How well do first-principles methods describe Ba2FeMoO6 (I4/mmm)?

Lattice constant c: calculated: DFT-PBEsol 8.034 Å | expt.: 8.069 Å (tetragonal double perovskite, 290 K, neutron diffraction)
Lattice constant a: calculated: DFT-PBEsol 5.691 Å | expt.: 5.71 Å (tetragonal double perovskite, 290 K, neutron diffraction)